Calculated properties

compound; space group; functional; formation energy [eV per atom]
ordered AgInTe₀.₅Se₁.₅; C2, #5; PBEsol; -0.33